| Crystal | Space group | Functional | DOS near EF (about ±0.2 eV) [states/eV per atom] |
|---|---|---|---|
| NiAl2B6 | R-3m | PBEsol | 0.291 |